Calculated properties

| Crystal | Symmetry | System | Theory | Remark | Eb of interstitial O to the vacancy (no ZPE, Eb > 0 for attraction) [eV] | Vacancy trapping energy of interstitial oxygen with zero-point correction (positive when trapping is favorable) [eV] |
|---|---|---|---|---|---|---|
| Nb₄N₃ | No. 139 | one O atom captured by the N monovacancy, energetically preferred N site, 6 Nb in the coordination shell of O | DFT-r2SCAN | not checked against measurements; the lowest interstitial has a host atom off its site, which may take a high barrier to reach; in the undisturbed crystal it would dissolve less, bind to vacancies more strongly and perhaps move faster | 1.13 | 1.13 |